Sc2GaAl3N6 (space group Cm, #8), uniaxial strain ∥ [100]: +0.5% by MACE-MPA-0 (machine-learned potential) => volume 9.8 Å³ per atom
In2SeS, nanosheet by PBEsol => computed band gap 1.79 eV
In4Se3S (space group P3m1), P3m1 order with 17% unlike pairs by PBE+D3(BJ) => length of lattice vector a 3.987 Å, cell parameter along the c axis 16.41 Å, mass per unit volume 5.352 g/cm³, average nearest-neighbor distance 2.624 Å
Ti7NbC4 (space group R3m) by PET-MAD-S 1.6 (machine-learned potential) => volume 13.4 Å³ per atom
cobalt ferrite (space group Fd-3m, #227), +1.5% equibiaxial strain in (001), other strain components zero by PBE => near-Fermi-level density of states (DOS, window half-width ≈ 0.4 eV) 0.731 states/eV per atom, spin polarisation of the electronic states near the Fermi level -95.02 %, maximum site-projected spin moment 2.211 Bohr magnetons
TiSSe (space group R3m, #160) by LDA => mean Fermi velocity ⟨v_F⟩ 2.066 10⁵ m/s
RuFe5Pt2 (space group Cmmm, #65), [100]–[010] shear strain: +2.25% by PBE => average nearest-neighbor distance 2.614 Å, minimum first-shell distance around Pt 2.609 Å, maximum distance from Pt to its first-shell neighbors 2.698 Å
CoNi2Si (space group Fm-3m, #225) by SevenNet-l3i5 (machine-learned potential) => minimum optical phonon frequency ω_min at the Γ point (imaginary modes negative) 164.5 cm⁻¹